Ta3I7 (Cmce, No. 64) by rev-vdW-DF2 (remark: on a k-mesh that can miss the band edges) → calculated electronic band gap 0.86 eV
tetragonal (P42/nmc) ZrO2 with Ti on 12.5% of the cation sites, stress-free, one quasi-random Zr28Ti4O64 cell by HSE06 on r²SCAN+rVV10 geometries (remark: not checked against measurements) → calculated electronic band gap (counting any defect levels) 4.83 eV
polar orthorhombic (Pca21) Hf0.5Zr0.5O2 with Ti on 6.25% of the cation sites, (111) film at +2% biaxial strain, one quasi-random Hf15Zr15Ti2O64 cell by HSE06 on r²SCAN+rVV10 geometries (remark: not checked against measurements) → calculated electronic band gap (counting any defect levels) 4.68 eV
monoclinic (P21/c) Hf0.5Zr0.5O2 with La on 12.5% of the cation sites and compensating vacancies on 3.12% of the O sites, stress-free, one quasi-random Hf14Zr14La4O62 cell by r2SCAN (remark: not checked against measurements) → calculated electronic band gap (counting any defect levels) 4.11 eV
(Mg, Si)-codoped w-Al0.67Sc0.33N with Mg on 4.17% and Si on 4.17% of cation sites, cell and ions relaxed to zero stress, single Al28Sc16Si2Mg2N48 SQS cell by HSE06 (remark: this method missed its lab check) → calculated electronic band gap (counting any defect levels) 4.39 eV
ZrO2 (Pca2₁) doped with Ge at 3.12% of the cation sublattice, stress-free, single Zr31GeO64 special quasirandom structure, collective polarization reversal through the nonpolar tetragonal intermediate by HSE06 on r²SCAN+rVV10 geometries → calculated electronic band gap (at the transition state) 5.74 eV
t-HfO2 (space group P42/nmc) with 12.5% V on the cation sublattice and 3.12% compensating cation vacancies per cation site, cell and ions relaxed to zero stress, single Hf27V4O64 SQS cell by HSE06 (remark: not checked against measurements; the tetragonal cell is distorted, and is tetragonal only on average) → calculated electronic band gap (counting any defect levels) 3.76 eV
wurtzite GaN with 8.33% La on the cation sublattice, film orientation (0001), -1% biaxial strain, Ga44La4N48 simulation cell, one quasi-random structure by r²SCAN+rVV10 (remark: the same calculation in HSE06 missed its lab check) → calculated electronic band gap (counting any defect levels) 1.91 eV
zinc-blende-type AlN alloyed with La at a cation fraction of 25%, cell and ions relaxed to zero stress, single Al36La12N48 SQS cell by HSE06 on r²SCAN+rVV10 geometries (remark: this method missed its lab check) → calculated electronic band gap (counting any defect levels) 3.02 eV
ZrO2 (Pca2₁) doped with Ce at 9.38% of the cation sublattice, stress-free, one Zr29Ce3O64 SQS, homogeneous ferroelectric reversal, oxygen shifting across the cation planes via the Pbcm phase by HSE06 on r²SCAN+rVV10 geometries → calculated electronic band gap (at the transition state) 3.92 eV
vacancy-compensated Sr-doped ZrO2 (monoclinic, P21/c) with 3.12% Sr on cation sites and 1.56% vacancies on O sites, coherent with the (001) plane of the polar phase at -2% biaxial strain, in its own most stable orientation, one SQS supercell (Zr31SrO63) by HSE06 on r²SCAN+rVV10 geometries (remark: not checked against measurements) → calculated electronic band gap (counting any defect levels) 5.28 eV
vacancy-compensated Sc-doped ZrO2 (monoclinic, P21/c) with 6.25% Sc on cation sites and 1.56% vacancies on O sites, coherent with the (001) plane of the polar phase at -3% biaxial strain, in its own most stable orientation, one SQS supercell (Zr30Sc2O63) by LDA (remark: not checked against measurements) → calculated electronic band gap (counting any defect levels) 3.47 eV
tetragonal (P42/nmc) HfO2 co-doped with Gd on 6.25% and Ce on 3.12% of the cation sites, with compensating vacancies on 1.56% of the O sites, cell and ions relaxed to zero stress, single Hf29Gd2CeO63 SQS cell by HSE06 (remark: not checked against measurements; the tetragonal cell is distorted, and is tetragonal only on average; 4f levels left out) → calculated electronic band gap (counting any defect levels) 4.04 eV
baddeleyite-type (P21/c) HfO2 with 12.5% W substitution and 6.25% charge-compensating vacancies, both as a share of cation sites, cell and ions relaxed to zero stress, single Hf26W4O64 SQS cell by HSE06 (remark: not checked against measurements) → calculated electronic band gap (counting any defect levels) 4.28 eV
HfO2 (monoclinic, P21/c), coherent with the (011) plane of the polar phase at -2% biaxial strain, in its own most stable orientation by r2SCAN (remark: not checked against measurements) → calculated electronic band gap 4.83 eV
polar orthorhombic (Pca21) ZrO2 with Sr on 6.25% of the cation sites and Mo on 6.25% of the cation sites, stress-free, one quasi-random Zr28Sr2Mo2O64 cell by LDA (remark: not checked against measurements) → calculated electronic band gap (counting any defect levels) 1.97 eV
layered hexagonal (held flat) AlN with Mg on 4.17% of the cation sites and Hf on 4.17% of the cation sites, stress-free, one quasi-random Al44Mg2Hf2N48 cell by r2SCAN (remark: the same calculation in HSE06 missed its lab check) → calculated electronic band gap (counting any defect levels) 3.55 eV
tetragonal (P42/nmc) Hf0.5Zr0.5O2 co-doped with Gd on 12.5% and Ce on 6.25% of the cation sites, with compensating vacancies on 3.12% of the O sites, cell and ions relaxed to zero stress, single Hf13Zr13Gd4Ce2O62 SQS cell by PBEsol (remark: not checked against measurements; the tetragonal cell is distorted, and is tetragonal only on average; nearer to cubic than to tetragonal; 4f levels left out) → calculated electronic band gap (counting any defect levels) 1.90 eV
perovskite cell of 8 CaTiO3 units with co-substitution of 4 Ca by Y and 4 Ti by Al, one SQS realization, zero-stress geometry, s.g. P1 by HSE06 on r²SCAN+rVV10 geometries (remark: not checked against measurements) → calculated electronic band gap 4.36 eV
5-layer stack of WSe2 in AbA CaC AcA BaB AbA stacking, bottom-up stacking notation, uppercase anions by rev-vdW-DF2 (remark: not checked against measurements) → calculated electronic band gap 1.03 eV
wurtzite Al0.83Sc0.17N with 16.7% Y on the cation sublattice, cell and ions relaxed to zero stress, single Al32Sc8Y8N48 SQS cell by PBEsol (remark: the same calculation in HSE06 missed its lab check) → calculated electronic band gap (counting any defect levels) 2.98 eV
vacancy-compensated Gd-doped ZrO2 (monoclinic, P21/c) with 12.5% Gd on cation sites and 3.12% vacancies on O sites, coherent with the (111) plane of the polar phase at +2% biaxial strain, in its own most stable orientation, one SQS supercell (Zr28Gd4O62) by LDA (remark: not checked against measurements; 4f levels left out) → calculated electronic band gap (counting any defect levels) 3.51 eV
tetragonal P42/nmc ZrO2 with Ge substituting 12.5% of the cations, cell and ions relaxed to zero stress, single Zr28Ge4O64 SQS cell by HSE06 on r²SCAN+rVV10 geometries (remark: not checked against measurements; the tetragonal cell is distorted, and is tetragonal only on average) → calculated electronic band gap (counting any defect levels) 5.33 eV
layered hexagonal (held flat) GaN with Y on 16.7% of the cation sites, clamped to the wurtzite phase's (0001) plane at 0% biaxial strain, one quasi-random Ga40Y8N48 cell by r2SCAN (remark: the same calculation in HSE06 missed its lab check) → calculated electronic band gap (counting any defect levels) 2.06 eV